Calculated properties

According to r2SCAN, a dilute alloy of Li in Cu has a concentration coefficient of the stacking fault energy (SFE) of -1.198 mJ/m² per at.%, a SF energy of the undoped metal of 51.074 mJ/m² and a volume increase per atom of solute in solid solution of 0.374 Å3.